First-principles data

When a C atom (in C9H15Pt; bonded to 3 H and Pt; 5.7 Å above the adsorbate-free surface's top heavy atom) of the adsorbed product of the step Pt(MeCp)Me3 → C9H15Pt* + H* (Pt(MeCp)Me3 dissociates at a C-H bond of the ring's methyl) on pristine platinum (111) substrate (0.94 nm⁻² coverage) is calculated with RPBE ΔSCF on r2SCAN+rVV10 geometries (remark: not checked against measurements; the program warned about the relaxation's electronic state; the product may have lower forms; a charge-transfer final state, so the main line may lie higher), the core-level C 1s binding-energy shift (relative to C bonded to 3 H and Pt in gaseous Pt(MeCp)Me3, after adding the adsorbate-free surface's work function) is 0.14 eV. When an In atom (bonded to 5 O at 2.06 to 2.47 Å) in amorphous mixed oxide of indium, gallium and zinc in the atomic proportions 3:2:1 (melt-quench model no. 8, without defects) is calculated with HSE06 on r2SCAN geometries (remark: such values missed their lab check, which had only other elements; a learned potential made the glass), the quadrupole coupling C_Q of ¹¹⁵In is -135 MHz. When a single Co impurity in carbon-doped silicon oxide (SiCOH) with 25% CH₂ bridging (q = +2, EF = Eg/2 above the VBM, average of the lowest-energy sites of all cells) is calculated with r2SCAN (remark: not checked against measurements; the glass is a bond-switching model), the solution energy (against bulk Co) is 5.10 eV and the solution energy (against a free Co atom) is 0.47 eV. We ran r2SCAN on a Zn atom (bonded to 4 O; 2.83 Å from the defect) at interstitial H (charge -1; as a hydroxyl; nearest metals Ga at 2.4 Å, Ga at 2.6 Å, Zn at 2.6 Å, Zn at 2.8 Å and Zn at 3.0 Å) in non-crystalline Ga-Zn oxide of metal composition Ga:Zn = 1:2 (remark: not checked against measurements; a learned potential made the glass; metals trap two of the electrons, and in HSE06 such forms are almost never as stable as charge +1; without the cell's charged background, about 0.2 eV higher per unit of positive charge; with the core hole its sign may differ) and found that its initial-state Zn 1s binding-energy shift (relative to its element's mean in the defect-free film) is 0.12 eV and its initial-state Zn 1s binding-energy shift (relative to the same atom without the defect) is 0.15 eV. We ran r2SCAN-D4/SMD//B3LYP-D4 on the aqueous cleavage of the Ge-O bond of Ge(OGeH3)2(OH)-OGeH3 (a cluster model of GeO2) by HF with H3O⁺ (3 further explicit waters, etchant at 1 mol/L, its parts already together, associative path) (remark: this method missed its lab check; the change with temperature is unreliable) and found that its log10 of the Eyring rate per bond in s⁻¹ (80 °C, 1 mol/L of preassociated etchant) is 6.7. We ran r2SCAN on zinc blende AlN with B on 8.33% of the cation sites and La on 8.33% of the cation sites (stress-free, one quasi-random Al40B4La4N48 cell) (remark: not checked against measurements) and found that its lattice constant a is 4.428 Å. We ran r2SCAN+rVV10 on r2SCAN geometries on an interstitial Sn atom in amorphous hydrogenated silicon carbonitride, a-SiCN:H, containing 21 at.% H (Fermi energy at midgap) (remark: not checked against measurements; the glass is a bond-switching model; no lower charge was tried; the guest binds to a flaw of the glass in some cells) and found that its most stable charge state is 0.00 e. When Ir on Ti's site in rutile TiO2 (P42/mnm) (net spin 2 μB at charge +3 and 3 μB at charge +2) is calculated with HSE06 (remark: the spin is unsure; depends on the cell's size; such energies were too low in their lab check), the vertical emission energy if radiative (electron capture at charge +3) is 2.38 eV. When an F atom (bonded to Hf of the surface) of reacted SF4 (split into F3S (with no bond to the surface) and F (on Hf)) on F-terminated m-HfO₂(1̄11) (18.3 F nm⁻²) (0.76 nm⁻² coverage) is calculated with r2SCAN on r2SCAN+rVV10 geometries (remark: the surface is metastable, as it has a lower form; other products may be lower), the Bader charge of F (ground state) is -0.69 e, the Bader charge of F (with the core hole, counting its charge) is 0.01 e and the adsorbate's gain of Bader electrons with the core hole (which overstates the charge transfer) is 0.21. We ran r2SCAN (VASP) on substitutional Se on the Si site at the (111) intrinsic stacking fault in SiC (silicon carbide) (F4̄3m, #216) (q = 0) (remark: the charge may not stay on the guest) and found that its Bader charge of Se (on the site nearest the fault plane) is 0.7 e, its shortest Se-C distance (on the site nearest the fault plane) is 1.993 Å, its displacement of Se off its site (on the site nearest the fault plane) is 0.05 Å, its Bader charge of Se (far from the fault) is 0.8 e, its shortest Se-C distance (far from the fault) is 1.941 Å and its displacement of Se off its site (far from the fault) is 0.00 Å. We ran ωB97M-V/SMD//B3LYP-D4 with no outer waters on [TaO(H₂SiO₄)(OH)₃(H₂O)]²⁻ dissolved in water (distorted octahedral, singlet, ligand bound by 1 O, protonated at O ×2; ligand, in any protonation state: silicate) and found that its intrinsic atomic orbital charge on Ta is 1.87 e, its intrinsic atomic orbital charge on the H2SiO4 ligand is -1.43 e, its intrinsic atomic orbital charge on the water ligand is -0.01 e, its intrinsic atomic orbital charge on the oxo ligand is -0.88 e, its mean intrinsic atomic orbital charge per hydroxide ligand is -0.52 e and its intrinsic atomic orbital charge on the most positive H is 0.409 e. We ran PBEsol on an adatom of silicon on the Si-terminated (130) facet of ZrSi₂ (C49) (ideal bulk truncation, energetically most favorable termination) (remark: not checked against measurements; this ideal face wouldn't be stable in equilibrium) and found that its effective formation energy (against the bulk, stoichiometric crystal at 300 °C) is -0.15 eV.